First-principles data

Calculations on the etch step (*O)2SiF2 + FNO(g) → (*O)SiF3 + *ONO (FNO breaking the Si-O back bond; once the site has reacted with 1 HF) on amorphous SiO2 with a surface F coverage of 4.1 nm⁻² (Si center, neighbors before reaction F (1.56 Å), F (1.57 Å), O (1.60 Å) and O (1.60 Å), scission of the 1.60 Å bond, 1.45 nm² cell) with transition-state theory on HSE06-D3(BJ)//r²SCAN+rVV10 (remark: r2SCAN+rVV10 missed its lab check on barriers; a lower path may exist; one patch of a glass that a learned potential made; one site of one small amorphous model; the surface is metastable, as it has a lower form) yield a log10 reaction rate (s⁻¹ per free site, from gas, 1 Torr, 25 °C) of -3.2, a log10 reaction rate (s⁻¹ per free site, from gas, 1 Torr, 250 °C) of -1.5, a log10 reaction rate (s⁻¹ per free site, from gas, 1 Torr, 600 °C) of -0.5, a base-10 logarithm of the first-order rate constant in s⁻¹ for reaction of the adsorbed reactant at 25 °C of 4.0 and a base-10 logarithm of the first-order rate constant in s⁻¹ for reaction of the adsorbed reactant at 250 °C of 7.0.

With transition-state theory on HSE06-D3(BJ)//r²SCAN+rVV10, we obtain for the reaction SiH2Cl2(g) → SiHCl2* + H* (dissociative adsorption; SiHCl2 goes to the Sn atom and H to the Ge atom) at the two atoms of one dimer (bare Ge and bare Sn) on Ge(001)-(2×1):H surface, apart from the reacting sites (periodic surface cell, 2.56 nm²) (remark: r2SCAN+rVV10 missed its lab check on barriers; one fragment hasn't reached its own site; the saddle may be that of another motion) a base-10 logarithm of the per-site rate (s⁻¹, per free site) of barrier crossing from the gas at 1 Torr and 300 °C of 1.9, a base-10 logarithm of the per-site rate (s⁻¹, per free site) of barrier crossing from the gas at 1 Torr and 400 °C of 1.8, a base-10 logarithm of the per-site rate (s⁻¹, per free site) of barrier crossing from the gas at 1 Torr and 500 °C of 1.9, a log10[k(300 °C)/s⁻¹], starting from an intermediate of 7.7, a log10[k(400 °C)/s⁻¹], starting from an intermediate of 8.5 and a log10[k(500 °C)/s⁻¹], starting from an intermediate of 9.0.

With transition-state theory on HSE06-D3(BJ)//r²SCAN+rVV10, we obtain for the etch step (*Si)SiF3 + HCl(g) → *SiH + SiClF3(g) (HCl breaking the last Si-Si back bond; once the site has reacted with 2 HF) on Si(110) surface with each topmost Si atom bonded to one H atom (supercell cross-section 1.25 nm²) (remark: r2SCAN+rVV10 missed its lab check on barriers; a lower path may exist) a log10 reaction rate (s⁻¹ per free site, from gas, 1 Torr, 25 °C) of -39.9, a log10 reaction rate (s⁻¹ per free site, from gas, 1 Torr, 250 °C) of -21.7, a log10 reaction rate (s⁻¹ per free site, from gas, 1 Torr, 600 °C) of -11.8, a base-10 logarithm of the first-order rate constant in s⁻¹ for reaction of the adsorbed reactant at 25 °C of -34.0 and a base-10 logarithm of the first-order rate constant in s⁻¹ for reaction of the adsorbed reactant at 250 °C of -14.7.

With transition-state theory on RPBE//r²SCAN+rVV10, we obtain for the etch step COF2(g) → COF (on 1 S) + F (on 1 Zn) (COF2 breaking its C-F bond) on bare cubic zinc-blende ZnS(110) (1.22 nm^2 surface supercell) (remark: not checked against measurements; a lower path may exist) a log10 of the rate per empty site in s⁻¹ for gas-phase reactant at 1 Torr crossing the barrier at 25 °C of -19.8, a log10 of the rate per empty site in s⁻¹ for gas-phase reactant at 1 Torr crossing the barrier at 250 °C of -10.9 and a log10 of the rate per empty site in s⁻¹ for gas-phase reactant at 1 Torr crossing the barrier at 600 °C of -5.9.

With transition-state theory on rev-vdW-DF2//r²SCAN+rVV10, we obtain for the ligand transfer O* + PCl3 → O-PCl2* + Cl*, which hands Cl to a top Ti atom (originally bonded to 5 O) on bare rutile TiO2(110) (1.15 nm² cell) (remark: not checked against measurements; a higher saddle may lie on the way; a lower path may exist; a spin crossing wasn't calculated; its electronic state is in doubt; other bonds change too; sensitive to the slab's thickness; the saddle covers only a later part of the step) a log10 of the rate per empty site in s⁻¹ for gas-phase reactant at 1 Torr crossing the barrier at 150 °C of 3.0, a log10 of the rate per empty site in s⁻¹ for gas-phase reactant at 1 Torr crossing the barrier at 250 °C of 2.1 and a log10 of the rate per empty site in s⁻¹ for gas-phase reactant at 1 Torr crossing the barrier at 350 °C of 1.5.

Calculations on the reaction O-Ti(OiPr)3* + H2O → O-Ti(OH)(OiPr)2* + iPrOH (co-reactant's ligand exchange; following O-H* + Ti(OiPr)4 → O-Ti(OiPr)3* + iPrOH; the grafted Ti is bonded to one O and two OH of the surface) on hydroxylated α-Al2O3(0001), with 15.3 bridging OH per nm² (1.37 nm² cell) with transition-state theory on rev-vdW-DF2//r²SCAN+rVV10 (remark: r2SCAN+rVV10 missed its lab check on barriers) yield a log10 reaction rate (s⁻¹ per free site, from the gas, 1 Torr, 100 °C) of -3.0, a log10 reaction rate (s⁻¹ per free site, from the gas, 1 Torr, 200 °C) of -2.1, a log10 reaction rate (s⁻¹ per free site, from the gas, 1 Torr, 300 °C) of -1.4, a log10 reaction rate (s⁻¹ per free site, from the gas, 1 Torr, 400 °C) of -1.0, a log10 of the first-order rate constant in s⁻¹ for barrier crossing from the adsorbed state at 100 °C of -1.4 and a log10 of the first-order rate constant in s⁻¹ for barrier crossing from the adsorbed state at 200 °C of 1.5.

Calculations on the etch step (*Ge)3GeBr + HBr(g) → (*Ge)2GeBr2 + *GeH (HBr breaking the Ge-Ge back bond) on Ge(111), with one H on each top Ge atom (1.25 nm² cell) with transition-state theory on HSE06-D3(BJ)//r²SCAN+rVV10 with a ωB97M-V cluster correction (remark: r2SCAN+rVV10 missed its lab check on barriers) yield a log10 reaction rate (s⁻¹ per free site, from gas, 1 Torr, 25 °C) of -29.5, a log10 reaction rate (s⁻¹ per free site, from gas, 1 Torr, 250 °C) of -15.6, a log10 reaction rate (s⁻¹ per free site, from gas, 1 Torr, 600 °C) of -8.1, a base-10 logarithm of the first-order rate constant in s⁻¹ for reaction of the adsorbed reactant at 25 °C of -23.1 and a base-10 logarithm of the first-order rate constant in s⁻¹ for reaction of the adsorbed reactant at 250 °C of -7.9.

With transition-state theory on HSE06-D3(BJ)//r²SCAN+rVV10 with a CCSD(T) cluster correction, we obtain for the etch step (*N)2(*NH)GeF + HCl(g) → (*N)2GeClF···*NH2 (HCl adding across the Ge-N back bond (to *NH); Ge in place of the reacting Si atom) on β-Si3N4(0001) surface with 6.0 NH2 groups and 6.0 NH groups per nm² (supercell cross-section 1.50 nm²) (remark: r2SCAN+rVV10 missed its lab check on barriers; a higher saddle may lie on the way) a log10 reaction rate (s⁻¹ per free site, from gas, 1 Torr, 250 °C) of -1.8 and a log10 reaction rate (s⁻¹ per free site, from gas, 1 Torr, 600 °C) of 0.0.

With transition-state theory on RPBE//r²SCAN+rVV10, we obtain for the ligand transfer F* + HI → I* + HF, which hands I to the added Al atom (originally bonded to 5 F) on α-AlF3(01-12) with an added AlF3 monomer (1.92 nm^2 surface supercell) (remark: r2SCAN+rVV10 missed its lab check on barriers; the barrier may be largely the molecule's release from another site) a log10 of the rate per empty site in s⁻¹ for gas-phase reactant at 1 Torr crossing the barrier at 150 °C of -9.9, a log10 of the rate per empty site in s⁻¹ for gas-phase reactant at 1 Torr crossing the barrier at 250 °C of -7.6 and a log10 of the rate per empty site in s⁻¹ for gas-phase reactant at 1 Torr crossing the barrier at 350 °C of -6.0.

Calculations on the etch step (*N)(*O)2Si(NH2) + HF(g) → (*N)(*O)2SiF + NH3(g) (HF replacing NH2, with a neighbouring group of the surface as the proton's relay) on non-crystalline Si2N2O with functional groups at areal densities of 1.7 nm⁻² (NH2), 3.4 nm⁻² (OH) and 3.4 nm⁻² (NH) (Si center, neighbors before reaction O (1.63 Å), O (1.64 Å), N (1.71 Å) and N (1.72 Å), scission of the 1.71 Å bond, 1.18 nm² cell) with transition-state theory on r²SCAN+rVV10 (remark: this method missed its lab check on barriers; its edge-sharing tetrahedra may be unusually reactive; one patch of a glass that a learned potential made; one site of one small amorphous model; the surface is metastable, as it has a lower form) yield a log10 reaction rate (s⁻¹ per free site, from gas, 1 Torr, 250 °C) of 2.8, a log10 reaction rate (s⁻¹ per free site, from gas, 1 Torr, 600 °C) of 1.9, a base-10 logarithm of the first-order rate constant in s⁻¹ for reaction of the adsorbed reactant at 25 °C of -0.9, a base-10 logarithm of the first-order rate constant in s⁻¹ for reaction of the adsorbed reactant at 250 °C of 4.4 and a base-10 logarithm of the first-order rate constant in s⁻¹ for reaction of the adsorbed reactant at 600 °C of 7.1.

Calculations on the reaction AsH3(g) + Cl* → AsH2* + HCl(g) (exchange with a surface group; the molecule's H atom bonds to the surface group's Cl atom, and the rest of the molecule stays on the surface) at a surface In atom on otherwise clean InP(111)A (2×2) (H bonded to a neighbouring P, A = 1.80 nm² per cell) with transition-state theory on rev-vdW-DF2//r²SCAN+rVV10 (remark: not checked against measurements; the barrier may be largely the molecule's release from another site; the products lie above the transition state; the saddle may be that of another motion) yield a base-10 logarithm of the per-site rate (s⁻¹, per free site) of barrier crossing from the gas at 1 Torr and 400 °C of -1.5, a base-10 logarithm of the per-site rate (s⁻¹, per free site) of barrier crossing from the gas at 1 Torr and 550 °C of -0.6, a base-10 logarithm of the per-site rate (s⁻¹, per free site) of barrier crossing from the gas at 1 Torr and 700 °C of 0.1, a log₁₀ of the first-order rate constant for reaction from the adsorbed state, in s⁻¹, at 400 °C of 5.6, a log₁₀ of the first-order rate constant for reaction from the adsorbed state, in s⁻¹, at 550 °C of 6.9 and a log₁₀ of the first-order rate constant for reaction from the adsorbed state, in s⁻¹, at 700 °C of 7.9.

Calculations on the etch step *Ga + *AsH2 + HF(g) → *Ga-F + AsH3(g) (HF turning AsH2 into AsH3; once the site has reacted with 2 HF) on clean (110) facet of GaAs (supercell cross-section 1.35 nm²) with transition-state theory on RPBE//r²SCAN+rVV10 (remark: not checked against measurements) yield a log10 reaction rate (s⁻¹ per free site, from gas, 1 Torr, 250 °C) of 0.4 and a log10 reaction rate (s⁻¹ per free site, from gas, 1 Torr, 600 °C) of 1.3.